GaSb (space group #166) was studied in r²SCAN, where its cell volume per atom equals 29.1 Å³ per atom.

CaPdNiP2 (space group #119) (+2.4% strain applied along the [001] axis) was studied in r²SCAN, where its cell volume per atom equals 15.6 Å³ per atom.